- Ir2PtCuAl8 (C222, No. 21): DFT-PBEsol mean density of states in a window of roughly ±0.4 eV centred on E_F 0.425 states/eV per atom